DFT results

According to r²SCAN+rVV10, F-43m CdSe (111)A/R-3c Cr2O3 (0001) has a work of separation of 0.736 J/m², a shortest distance across of 2.35 Å and an interface dipole of 0.246 eV.
At the r²SCAN+rVV10 level, Fm-3m Al (100)/Im-3 IrP3 (100) (remark: this method failed a lab check: work of separation) shows a work of separation of 2.04 J/m².
At the r²SCAN+rVV10 with HSE06 band edges level, Pm-3m LaAlO3(110) on P42/mnm SnO2(110), fit 2 shows a valence offset (film less substrate) of 0.137 eV and a conduction offset (film less substrate) of 2.15 eV.
According to HSE06 with r²SCAN's spin-orbit shift, MoTeSe on InSe has a calculated lower sheet's gap of 2.39 eV and a calculated upper sheet's gap of 1.59 eV.